First-principles data

r²SCAN predicts that B1 Ga2 La2 Ru2 (C2/m, No. 12) has a formation energy of -0.61 eV per atom.

r²SCAN predicts that rhombohedral Y2Fe17N3 has an elastic constant (C11) of 258 GPa, an elastic constant (C12) of 91.7 GPa, an elastic constant (C13) of 94.1 GPa, an elastic constant (C33) of 322 GPa, an elastic constant (C44) of 86.4 GPa and an elastic constant (C14) of -0.3 GPa.

r²SCAN gives Ba5Cu2In (I4/mcm) a colour CIELAB (L*) of 79, a colour CIELAB (a*) of -4, a colour CIELAB (b*) of 12 and a colour CIELAB (C*) of 13.

r2SCAN+rVV10 shifted to the HSE06 gap gives Bi2 K3 S6 Sc1 (C2/m, No. 12) a calculated onset above band gap of 0.51 eV, an onset of direct absorption at 10 per μm of 3.18 eV, a direct absorption at 589 nm of 0.00 per μm and an efficiency of an ideal solar cell 0.5 μm thick by direct absorption of 2.8 %.

r²SCAN predicts that Ir2 La1 Mg3 Pt1 Y2 (Amm2, No. 38) has a states at the Fermi level per eV per atom of its element (La 5d) of 0.74, a states at the Fermi level per eV per atom of its element (La 4f) of 0.090, a states at the Fermi level per eV per atom of its element (Y 4d) of 0.72, a states at the Fermi level per eV per atom of its element (Ir 5d) of 0.28 and a states at the Fermi level per eV per atom of its element (Pt 5d) of 0.11.

r²SCAN predicts that Pt4 Th3 (R-3, No. 148) has a resistivity times mean free path along worst axis of 30.9 ×10⁻¹⁶ Ω m².

r²SCAN predicts that 193Ir Mössbauer spectroscopy of Bi1 Ir1 O6 Zr1 (P-31c, No. 163) has an isomer shift against Ir metal (Ir) of -0.35 mm/s.

r²SCAN gives ordered Ta2.5Nb0.5Rh (P-4m2, No. 115) a nearest neighbours (Ta–Nb) of 2.56 Å, a nearest neighbours (Ta–Ta) of 2.57 Å and a nearest neighbours (Ta–Rh) of 2.86 Å.

HSE06 predicts that C11H8N3NiS4 (P-1, No. 2) has a sizes of the largest moments within atomic spheres (Ni) of 0.34 μB.

r2SCAN+U predicts that BaFe2O4 (P6322) has an electron density of states mass of 6.2 m_e, an effective density of conduction states at 300 K of 3.9e+20 per cm³, a distance to the next conduction band of its spin of 0.00 eV, a hole mass of 5.0 m_e, a hole density of states mass of 11 m_e and an effective density of valence states at 300 K of 9.1e+20 per cm³.

r²SCAN gives LaCuAg (C2/m) a unscreened plasma energy of free electrons of 3.79 eV, a least unscreened plasma energy over polarisations of 2.95 eV, a lowest plasmon of 10.74 eV, a plasmonic quality −ε1/ε2 at 633 nm of 0.45, a sunlight absorbed by an opaque piece of 39 % and a daylight through a 10 nm film of 37 %.

r²SCAN gives Cu2 S1 Te2 Zr1 (C2/m, No. 12) a bulk over shear modulus of 2.08, a longitudinal sound speed of 3.64 km/s, a transverse sound speed of 1.97 km/s, a mean sound speed of 2.20 km/s, a Debye temperature of 228 K and a minimum lattice thermal conductivity of 0.51 W/(m K).